First-principles data

Task: estimate the TM result for AgGaSTe (R3m, No. 160).
Answer: calculated band gap 0.31 eV

Task: estimate the HSE result for Cu2ZnSnO4 (P1, No. 1).
Answer: calculated band gap 1.74 eV